DFT results

1. KSn2H [P3m1]: r2SCAN with spin-orbit coupling valley splitting of the valence edge in r2SCAN 0.000 meV